At the MACE-MPA-0 (machine-learned potential) level, Au1 Pd3 (space group I4/mmm) shows a mean atomic volume of 16 A^3/atom.
At the PET-OMat-S (machine-learned potential) level, the (001) surface of MnP-type NiSi (space group Pnma) (11.0 Å film) shows an E_surf of 1.8 J/m^2.
At the r²SCAN level, Ag substituting for Pd (site 2 of 4) in V2Pd9Ni (space group P4/mmm) (1 in 36) shows a unit-cell edge length a of 3.859 Å, a cell length c of 11.67 Å, a mean dopant–neighbour distance over the 12 closest atoms of 2.778 Å and a ΔV_atom/V_atom of 0.448 %.
According to HSE06, a neutral S vacancy in Cs2Al2P2S (space group C2/m) (35-atom cell) has a calculated largest E_g near the Fermi energy of 1.504 eV and a calculated E_LUMO − E_HOMO of 1.504 eV.
At the r²SCAN level, Ag substituting for Al in ZnAl2O4 spinel (space group Fd-3m) (25% Ag) shows a unit-cell edge length a of 8.271 Å, a mean dopant–neighbour distance over the 6 closest atoms of 2.137 Å and a ΔV_atom/V_atom of 7.159 %.
According to r2SCAN+rVV10, Ge1 Mn1(10-10) surface (space group P6/mmm) (15.9 Å thick) has a total magnetic moment per atom of 1.3 μB/atom.
According to r2SCAN+D3(BJ), the (100) surface of YB (space group Cmcm) (5.3 Å film) has a mean density of states in a window of roughly ±0.2 eV centred on E_F of 0.638 states/eV per atom.
According to LDA, H4 K1 Mg1 Rb1(100) surface (space group I4mm) (4.1 Å thick) has a valence band maximum below the vacuum level of 3.5 eV.
At the HSE06 level, FrGaS2 (space group C2/c) shows a calculated VBM–CBM gap of 4.0 eV.
According to HSE06+D3(BJ), HfTiSe2Te2 (space group P3m1) has a mean density of states in a window of roughly ±0.4 eV centred on E_F of 0.265 states/eV per atom.
At the r²SCAN level, Al2 Cu2 Fe1 In2 (space group F222) shows a total magnetic moment per atom of 0.3 μB/atom.
According to rev-vdW-DF2, C1 N1 Nb1 Ta1(11-20) surface (space group P3m1) (8.9 Å thick) has an E_vac − E_F of 4.5 eV.
According to HSE06, Ge1 Mn2 Rh3(010) surface (space group Cmmm) (6.4 Å thick) (remark: doubtful: it includes the strain energy of another functional's geometry) has an E_surf of 1.8 J/m^2.
At the HSE06 level, Hf1 N6 Nb1 Zr4 (space group P3m1) shows a mean density of states in a window of roughly ±0.4 eV centred on E_F of 0.287 states/eV per atom.
According to SOGGA, Al2 Co2 Ti1(110) surface (space group I4mm) (11.9 Å thick) has an E_vac − E_F of 4.5 eV.
At the r²SCAN level, S1 Sc2 Si1 (space group Cmcm) shows a unit-cell edge length a of 3.814 Å, a cell parameter along the b axis of 20.31 Å and a cell length c of 3.696 Å.
According to rVV10, a 2D sheet of Hf1 S2 Se4 Sn2 (space group C2/m) (2-layer stack) has an energy of cleavage of 0.4 J/m^2.
At the r²SCAN level, a substitutional Mn impurity at the Fe site in Fe1 Nb1 Rh6 (space group P4/mmm) (on 1 of 4 sublattice sites) shows a unit-cell edge length a of 5.416 Å, a cell length c of 3.827 Å, a mean dopant–neighbour distance over the 12 closest atoms of 2.711 Å and a ΔV_atom/V_atom of 0.275 %.
According to r²SCAN, NbNi3 (space group Fmmm) has a unit-cell edge length a of 5.097 Å, a cell parameter along the b axis of 5.096 Å, a cell length c of 7.423 Å, a ρ_calc of 9.267 g cm⁻³, a mean nearest-neighbour distance of 2.548 Å and a mean Nb–neighbor distance (12 nearest neighbors) of 2.574 Å.
At the PET-OMAD-S (machine-learned potential) level, Li1 Pd2 Pt1 (space group Cmmm) shows an elastic tensor component C44 of 105.3 GPa, a Poisson's ratio (Voigt–Reuss–Hill average) of 0.318, a longitudinal acoustic velocity (polycrystalline average) of 4.547 km/s, a transverse sound velocity v_t of the polycrystalline aggregate of 2.349 km/s and an elastic-constant Debye temperature T_D of 325.8 K.
At the PBEsol level, Ni4 Pd1 Pt3 (space group P4mm) shows a mean density of states in a window of roughly ±0.4 eV centred on E_F of 1.485 states/eV per atom, a spin polarization near the Fermi level of -40.83 % and a maximum local spin moment of 0.816 Bohr magnetons.
At the LDA level, a neutral Pt vacancy (site 1 of 5) in ordered PtSe1.6Te0.4 (space group P3m1) (45-site supercell) shows a mean density of states in a window of roughly ±0.4 eV centred on E_F of 0.358 states/eV per atom.
According to r²SCAN, a substitutional Fe impurity at the Cu site in lautite (CuAsS) (on 1 of 8 sublattice sites) has a mean density of states in a window of roughly ±0.4 eV centred on E_F of 0.096 states/eV per atom, a spin polarization near the Fermi level of -25.43 %, a net magnetic moment of the simulation cell (spin only) of 2.968 Bohr magnetons and a maximum local spin moment of 2.728 Bohr magnetons.
At the r²SCAN level, the (010) surface of Ca2MgPAs (space group Cmc21) (7.9 Å film) shows an EA of 1.9 eV.
At the r²SCAN level, Ir1 W1(110) surface (space group P4/mmm) (7.8 Å thick) shows an E_vac − E_F of 4.9 eV.
According to r2SCAN+rVV10, a 2D sheet of Nb2 Pd1 S2 Se4 (space group C2/m) (1 ML) has a mean density of states in a window of roughly ±0.2 eV centred on E_F of 0.159 states/eV per atom.
At the rev-vdW-DF2 level, a neutral Sr interstitial in BaSrAl4O8 (space group P-31m) (42-atom cell, from the pure elements) (remark: doubtful: it includes the strain energy of another functional's geometry) shows a defect formation enthalpy ΔH_f of 4.9 eV.
According to TM, Li1 Pd1 Sc1 Sn1 (space group F-43m) has a calculated largest E_g near the Fermi energy of 0.401 eV and a calculated E_LUMO − E_HOMO of 0.401 eV.
According to r²SCAN, a substitutional P impurity at the C site (next to 6 Ta) in C5 Ta4 V1 (space group I4/mmm) (on 1 of 25 sublattice sites) (remark: doubtful: the cells may differ in a second way, such as a distortion that only some of them made, so their differences needn't come from the stated change) has a mean dopant–neighbour distance over the 6 closest atoms of 2.425 Å.
At the PET-OMat-S (machine-learned potential) level, a neutral N vacancy (next to 3 Ge and 1 Zn) in Ge1 N2 Zn1 (space group R3m) (relative to the pure elements, supercell of 28 atoms) shows a defect formation enthalpy ΔH_f of 2.2 eV.
According to PET-OMat-S+D3(BJ) (machine-learned potential), ordered Al0.5Ga0.5GeSe (space group P2/m) has a mean atomic volume of 24 A^3/atom.
According to PBEsol, Fe1 N6 Ti5 (space group C2/m) (remark: not the ground state) has a calculated VBM–CBM gap of 0.0 eV.